{"compound": "initially bare TiN(100) with 8.4 O_N substitutions per nm²", "system": "recoil ejection of TiO3 from the surface, Ti at z_top − 0.36 Å (z_top = highest atom), TiO3 kicked as one unit along the outward normal with its shared ligands, bonded to the surface via 2 Ti-N and 12 O-Ti, A = 0.71 nm², T = 0 K, 23.21 eV recoil, single trajectory, fragment = kicked atoms + ligands that went with them − any that came off", "method": "r²SCAN molecular dynamics", "normal-component kinetic energy of the leaving fragment at 7.99 fs [eV]": 21.06, "normal-component kinetic energy of the leaving fragment at 16.32 fs [eV]": 17.73, "normal-component kinetic energy of the leaving fragment at 24.79 fs [eV]": 14.17, "normal-component kinetic energy of the leaving fragment at 34.92 fs [eV]": 10.23, "normal-component kinetic energy of the leaving fragment at 47.18 fs [eV]": 6.95, "normal-component kinetic energy of the leaving fragment at 60.99 fs [eV]": 4.84}
{"compound": "C", "space_group": "Fd-3m", "system": "Mg on C's site next to Sn on C's site, charge +1, spin 1/2, about Cs symmetry, nucleus: C with 4 C at 1.52 to 1.55 Å, 4.76 Å from the atom with the most spin, mean of 2 alike", "method": "PBEsol on HSE06 geometries", "isotropic ¹³C hyperfine coupling constant [MHz]": 4.94, "¹³C anisotropic hyperfine parameter b (A∥ = a + 2b) [MHz]": 1.71, "site spin magnetisation (Voronoi-cell integration) [electrons]": 0.012}
{"compound": "bare W(110)", "system": "band of the C-H stretch of CH3 bonded to Si and W (the lower in wavenumber of 2 such; 2 modes per cell) at the reacting site after the step SiMe3(NMe2) → SiMe3* + NMe2*, 1.1 nm² cell", "method": "GGA-PBEsol", "remark": "the product may have lower forms", "average length of the bonds undergoing the stretching vibration [Å]": 1.153}
{"compound": "metathesis reaction MoO(CH3)2Cl2 + Al(CH3)3 → MoO(CH3)3Cl + Al(CH3)2Cl in the gas phase", "method": "ωB97M-V//ωB97X-D3(BJ)", "remark": "not checked against measurements", "enthalpy of reaction at 298 K [kJ/mol]": -58.4, "ΔG_rxn (100 °C, 1 bar) [kJ/mol]": -55.7, "ΔG_rxn (200 °C, 1 bar) [kJ/mol]": -55.5, "ΔG_rxn (300 °C, 1 bar) [kJ/mol]": -55.3, "ΔG_rxn (400 °C, 1 bar) [kJ/mol]": -55.3}